According to r2SCAN+rVV10, the band of the bend of GeH bonded to three Ge (2 modes per cell) beside the reacting site before the step GeH4(g) → GeH3* + H* (at two bonded surface atoms (bare Ge and bare Ge)) on otherwise H-saturated Ge(110) surface (1.4 nm² supercell) has an intensity-weighted average harmonic wavenumber of 579 cm^-1 and a harmonic freq. (deuterated, H → D) of 413 cm^-1.

According to rev-vdW-DF2, the Mo/Si-terminated tetragonal MoSi2(110) surface with subsurface interstitial H (areal hydrogen concentration 1.9 nm⁻², lowest-energy configuration with the atom 2.15–4.3 Å below the surface) (remark: this method missed its lab check on pure metals) has an absorption energy of H relative to ½ H2(g) (negative = exothermic) of 0.96 eV and a ΔE vs. H(ads) of 1.25 eV.

At the r2SCAN-D4//ωB97X-D3(BJ) level, the gas-phase reaction In(NH2)F2 + NH3 → In(NH2)2F + HF shows a H(products) − H(reactants) at 298 K of 47.2 kJ mol⁻¹.

According to rev-vdW-DF2, the band of the symmetric Rh-F stretch of F bonded to three Rh (one mode per cell) at the reacting site after the step MoF6 → MoF5* + F* on bare Rh(111) (1.0 nm² cell) (remark: the product may have lower forms) has a mean bond distance of the stretching bonds of 2.234 Å.

At the ωB97M-V//ωB97X-D3(BJ) level, the gas-phase protolysis Ni(Me-amd)2 + N2H4 → Ni(Me-amd)(NH2NH) + HMe-amd (HMe-amd: N,N'-dimethylacetamidine, Me-amd: N,N'-dimethylacetamidinate) (remark: this method missed its lab check on transition metals' reaction enthalpies) shows a H(products) − H(reactants) at 298 K of 37.9 kJ mol⁻¹, a ΔGr at 1 bar and 100 °C of 27.9 kJ mol⁻¹, a ΔGr at 1 bar and 200 °C of 23.8 kJ mol⁻¹, a ΔGr at 1 bar and 300 °C of 19.5 kJ mol⁻¹ and a ΔGr at 1 bar and 400 °C of 15.0 kJ mol⁻¹.

At the r2SCAN ΔSCF on r2SCAN+rVV10 geometries level, a Cl atom (in Cl3Si; bonded to Si, and to Zn of the surface; Cl-Si 2.17 Å, Cl-surface Zn 2.42 Å) of the adsorbed product of the step Si2Cl6 → SiCl3* + SiCl3* (SiCl3 = trichlorosilyl) on ZnO(10-10) (wurtzite, clean surface) (adsorbed at a surface density of 0.75 × 10¹⁴ per cm²) (remark: not checked against measurements; the product may have lower forms) shows a chemical shift ΔEb of the chlorine 2p3/2 binding energy relative to chlorine bonded to silicon in Si2Cl6 vapour of -1.59 eV, a ΔBE_initial(Cl 2p3/2) vs. Cl bonded to Si in Si2Cl6(g) of -0.12 eV and a Cl 2p3/2 BE shift due to final-state effects, referenced to Cl bound to Si in Si2Cl6 vapor of -1.47 eV.

According to HSE06, an N atom (bonded to 1 B at 1.49 Å and 2 Si at 1.77 Å; bonded to the added B; 5.2 Å into the amorphous Si3N4 from the interface) at a Si dangling bond (backed by three N) with B in place of the Si (charge -2; 6.6 Å into the amorphous Si3N4 from the interface) in a stack of SiO2 on the Si3N4 substrate (remark: one small model of the interface; its carriers may lie in a trap of the stack's own) has an IAO atomic charge of nitrogen in the electronic ground state of -0.92 e.

At the r2SCAN level, hexagonal tungsten carbide [P-6m2] (WC-type phase, biaxial tension in (10-10), εxx = εyy, σzz = 0, z normal to the plane) (remark: past the first instability in r2SCAN) shows a relative volume change at 12% biaxial strain of 18.8 %, a relative volume change at 14% biaxial strain of 22.0 %, a relative volume change at 16% biaxial strain of 25.1 %, a relative volume change at 17% biaxial strain of 26.6 % and a relative volume change at 18% biaxial strain of 27.4 %.

At the HSE06 ΔSCF on r2SCAN+rVV10 geometries level, an F atom (bonded to B) of intact adsorbed BF3 on β-Si3N4(0001) with 6.0 OH and 6.0 NH per nm² (coverage 0.67 per nm²) (remark: its lab check passed, but had no case like this; the surface is metastable, as it has a lower form; a bond of the surface opens) shows a binding energy Eb of the fluorine 1s level with respect to the vacuum level of the surface without adsorbates (calibrated to one measured line) of 690.72 eV.

According to r2SCAN, F at the Σ3 (111)[1-10] symmetric tilt grain boundary (coherent twin) in fcc Ir (1.3 solute atoms per nm²) (remark: this method missed its lab check) has an energy change on moving the solute from its most stable bulk Ir site to the most stable segregation site (negative if bound) of -0.30 eV.

According to CCSD(T)//ωB97X-D3(BJ), the gas-phase dissociation ZnMe(tBu) → ZnMe + tBu (remark: not checked against measurements) has a bond dissociation energy (BDE) at 0 K of 2.80 eV.

According to HSE06 ΔSCF on r2SCAN+rVV10 geometries, a Cl atom (in C2H6ClSi; bonded to Si; accepting an H bond from O) of reacted SiMe2Cl2 (split into C2H6ClSi (on O) and Cl (on Hf)) on amorphous HfO2 with 6.7 OH groups/nm² (adsorbed at a surface density of 0.84 × 10¹⁴ per cm²) (remark: not checked against measurements; one small patch, and a learned potential made the glass; other products may be lower) has a core-level Cl 2p3/2 binding-energy shift (relative to Cl bonded to Si in gaseous SiMe2Cl2) of -1.51 eV.

According to LDA on r2SCAN+rVV10 geometries, a polar o-phase (Pca21) ZrO2 (111) film with 6 layers of metal ions and vacuum on both sides (polar axis c, with 1 × (OH⁻ added on the positive face and H⁺ added on the negative face), doped with 1 La for Zr and 1 interstitial H per 46 Å² cell, dopants in the outermost cation layer at the polarization's negative face) (remark: not checked against measurements; sensitive to the arrangement of H) has a change in the vacuum level difference across the slab relative to the undoped slab (positively polarised face minus negatively polarised face) of 0.97 eV.

According to LAK on r2SCAN geometries, an O atom (bonded to 3 In and 1 Ga at 1.87 to 2.34 Å) in amorphous In-Ga-Zn oxide (In:Ga:Zn = 10:1:1) (defect-free, quenched sample 7) (remark: such values missed their lab check; a learned potential made the glass) has a ¹⁷O quadrupole coupling constant (C_Q) of -2.55 MHz.

According to r2SCAN, cubic calcium fluoride (100) [Fm-3m] (fluorite-type structure, 16.3 Å slab, stepped termination in a 3.84 × 7.69 Å cell, Ca atom 1.10 Å below the outermost atom) (remark: may depend on the slab's thickness) has a Bader effective charge Q of 1.70 e and a closest Ca-F contact of 2.214 Å.

At the RPBE on rescaled PBEsol geometries level, adsorbed atomic H on the (111) surface of Co [Fm-3m] (unreconstructed, with the B step (close-packed, with a triangular microfacet), on the vicinal (332) surface with terraces 11.3 Å wide, one H per 7.3 Å of step) (remark: the same calculation in r2SCAN+rVV10 missed its lab check; the binding is too near zero to tell its sign) shows an energetic preference for the best step site over the best terrace site (positive for accumulation at steps) of 0.04 eV, a step energy change Δβ per unit length (H moved from terrace to step) of -6 meV/Å, a log10 enrichment factor of the preferred step site over the preferred terrace site from dilute-limit Boltzmann statistics at 25 °C of 0.7, a log10 enrichment factor of the preferred step site over the preferred terrace site from dilute-limit Boltzmann statistics at 200 °C of 0.4 and a log10 enrichment factor of the preferred step site over the preferred terrace site from dilute-limit Boltzmann statistics at 400 °C of 0.3.

According to r2SCAN, the 11 O atoms (those within 4 Å of the defect) at an O vacancy (charge 0; the missing O was bonded to 1 Ga and 3 Zn; nearest metals Zn at 1.6 Å, Ga at 1.6 Å, Zn at 2.4 Å, Zn at 2.4 Å and Ga at 3.2 Å) in amorphous Ga-Zn oxide (Ga:Zn = 1:5) (remark: not checked against measurements; a learned potential made the glass) has a site-averaged initial-state O 1s CLBE shift relative to the same sites without the defect of -0.10 eV.

According to HSE06 on r2SCAN+rVV10 geometries, barium and niobium co-doped o-ZrO2 (Pbcn), dopant contents 6.25% Ba and 12.5% Nb of cation sites (fully relaxed Zr26Nb4Ba2O64 supercell, one special quasi-random structure) (remark: not checked against measurements) has a ΔE_HOMO relative to the polar Pca2_1 phase, aligned at the anions of -0.53 eV and a conduction band minimum relative to that of the polar Pca21 phase (aligned at the anions) of 0.12 eV.

At the ωB97X-D3(BJ) level, the product complex of the gas-phase protolysis Ru(Me-amd)2(CO)2 + CH3CH(CH3)OH → Ru(CH3CH(CH3)O)(Me-amd)(CO)2 + HMe-amd (singlet; HMe-amd: N,N'-dimethylacetamidine, Me-amd: N,N'-dimethylacetamidinate) shows a relative entropy at 298 K and 1 bar (vs. separated reactants) of -219.0 J/(mol K) and a q_Hirshfeld (first reactant fragment) of 0.21 e.

According to PBEsol with a finer k-mesh on r2SCAN+rVV10 geometries, an MFM capacitor at V = 0 (film: Pca21 HfO2 (001), both electrodes: Mo (110)) (8 cation planes thick, bcc Mo strained to fit the film, abrupt single-domain model, polarization counted from cubic fluorite, with 1/2 O added for each outermost cation at its top interface, polarized toward the top interface) (remark: not checked against measurements; includes any change in the interface's reconstruction) has an uncorrected oxygen incorporation energy at the stoichiometric interface with respect to O2 at 0 K of -4.07 eV per O added.

At the LAK on r2SCAN geometries level, an O atom (bonded to 3 Ga; 3.09 Å from the defect) at an O vacancy (charge +2; the missing O was bonded to 4 Ga; nearest metals Ga at 2.1 Å, Ga at 2.1 Å, Ga at 2.3 Å, Ga at 2.4 Å and Ga at 3.1 Å) in Ga2O3 (amorphous) (remark: such values missed their lab check; a learned potential made the glass) shows a ¹⁷O quadrupole coupling constant (C_Q) of 6.52 MHz.

According to r2SCAN on r2SCAN+rVV10 geometries, intact adsorbed acetylacetone (enol) on bare non-crystalline Al2O3 (adsorbed at a surface density of 0.90 × 10¹⁴ per cm²) (remark: one small patch, and a learned potential made the glass; at best metastable, as a reacted form is lower) has a vacuum-level shift upon adsorption (vs. the adsorbate-free surface) of -0.88 eV.

According to r2SCAN, the nearest metal to an H on metal at an O vacancy holding one H (charge -1; with two electrons trapped on metals) in amorphous In-Zn oxide (In:Zn = 1:1) (remark: such values missed their lab check, which had only other elements; a learned potential made the glass; most sites may ionize in a larger cell; some sites aren't minima in HSE06; most sites are probably less stable than at charge +1) has a site-averaged magnitude of C_Q for ¹¹⁵In (5 sites with In in that position) of 253 MHz, a min. absolute ¹¹⁵In QCC (C_Q, 5 In sites) of 133 MHz, an upper end of the range of ¹¹⁵In C_Q magnitudes at 5 indium sites of 495 MHz and a 1σ scatter of absolute ¹¹⁵In C_Q values over 5 sites occupied by In of 143 MHz.

According to LAK on r2SCAN geometries, an In atom (neighbours O at 2.08, 2.10, 2.14, 2.17 and 2.21 Å; nearest metal Zn at 3.16 Å; 2.41 Å from the defect) at an O vacancy (charge +2; the missing O was bonded to 2 In and 1 Ga; nearest metals Ga at 2.2 Å, In at 2.3 Å, In at 2.4 Å, Zn at 3.0 Å and In at 3.0 Å) in amorphous In-Ga-Zn oxide (In:Ga:Zn = 4:1:1) (remark: such values missed their lab check, which had only other elements; a learned potential made the glass; includes a lasting rearrangement of the glass) has a ¹¹⁵In C_Q of 253 MHz and an electric-field-gradient (EFG) asymmetry η of 0.54.